DFT results

β-Si₃N₄ (101̄0) facet functionalized with NH₂ at 4.5/nm² and NH at 4.5/nm², F atom (bonded to W; one of 6 alike) of intact adsorbed WF6, adsorption density 0.76 nm⁻² by HSE06 ΔSCF on r2SCAN+rVV10 geometries (remark: its lab check passed, but had no case like this; a bond of the surface opens; less sure, as electrons probably drifted into a level that the hole pulls down) => BE(F 1s) relative to E_vac of the surface prior to adsorption (single-line experimental calibration) 688.89 eV